Calculations on MgSr<sub>2</sub>BN<sub>3</sub> in No. 123 with HLE17 yield a computed direct gap E<sub>g</sub>,dir of 1.318 eV.

Calculations on Cd3In2GaP3Se3 in Cm (-0.8% biaxial strain in the (010) plane) with PBEsol yield a computed direct gap E<sub>g</sub>,dir of 0.546 eV.

Calculations on As2SSe2 in R-3m (-2.25% biaxial strain in the (0001) plane) with HSE06+D3(BJ) yield a computed direct gap E<sub>g</sub>,dir of 0.922 eV.

With r2SCAN, we obtain for Zn<sub>2</sub>HgSe<sub>3</sub> in No. 5 a computed direct gap E<sub>g</sub>,dir of 1.353 eV.

With r2SCAN+D3(BJ), we obtain for ordered Rb<sub>0.5</sub>Na<sub>0.5</sub>LiS in No. 99 a computed direct gap E<sub>g</sub>,dir of 3.005 eV.

Measurements on unstrained PbTe (rocksalt, Fm-3m) find a smallest direct gap of 0.32 eV (300 K, direct). Calculations on rock-salt PbTe in Fm-3m (+2.25% uniaxial strain along [110], other dimensions held) with PBEsol yield a computed direct gap E<sub>g</sub>,dir of 0.663 eV.

Calculations on cesium lead bromide in No. 63 (biaxial ε<sub>∥</sub> = +2.4%, (010) plane) with PBEsol yield a computed direct gap E<sub>g</sub>,dir of 2.617 eV.

Calculations on HgBa<sub>2</sub>O<sub>2</sub>Cl<sub>2</sub> in No. 12 with GW (G₀W₀@PBE) yield a computed direct gap E<sub>g</sub>,dir of 5.799 eV.

Calculations on AlCuIrNb in No. 216 with r2SCAN (remark: doubtful: the gap is so narrow that the bands may be crossed or inverted) yield a computed direct gap E<sub>g</sub>,dir of 1.098 eV.

Calculations on sodium aluminate in No. 122 (fixed NaGaO<sub>2</sub> cell) with HSE06 yield a computed direct gap E<sub>g</sub>,dir of 5.527 eV.

Calculations on Sr4Ti3O10 in I4/mmm (+1% biaxial strain in the (001) plane) with LC-ωPBE+SOC yield a computed direct gap E<sub>g</sub>,dir of 8.814 eV.

Calculations on SnLa<sub>2</sub>MgO<sub>6</sub> in No. 148 with HSE06 yield a computed direct gap E<sub>g</sub>,dir of 6.163 eV.

Calculations on In<sub>2</sub>LaRbCl<sub>6</sub> in No. 146 (biaxial ε<sub>∥</sub> = +1.6%, (10-10) plane) with r2SCANh yield a computed direct gap E<sub>g</sub>,dir of 4.621 eV.

Calculations on CdN6 in C2 (at 15 GPa) with HSE06 yield a computed direct gap E<sub>g</sub>,dir of 2.446 eV.

With DD-r2SCANH, we obtain for ordered Mg<sub>0.5</sub>Zn<sub>0.5</sub>I in No. 194 a computed direct gap E<sub>g</sub>,dir of 3.893 eV.

With PBEsol, we obtain for Na2AlF5 in P4/mmm a computed direct gap E<sub>g</sub>,dir of 5.951 eV.